DFT results

| Compound | Space group | Method | Result |
|---|---|---|---|
| CaRhSi | P4/nmm | DFT (r2SCAN) | incompressibility 77 GPa |
| RbDy2CuSeS3 | Cmcm | DFT (r2SCAN) | volume per atom 24 A^3/atom |
| YAu9Zn3 | C2/m | DFT (r2SCAN) | 450 nm reflectance 57 %; 550 nm reflectance 68 %; 633 nm reflectance 75 %; 650 nm reflectance 75 % |
| rhombohedral LiGaGeO4 | #148 | r2SCAN + SOC | valence-band spin splitting Δv 0.00 meV; spin-splitting parameter α of the valence band 0.00 eV Å; conduction-band spin splitting 0.00 meV; spin-splitting strength α in the conduction band 0.00 eV Å |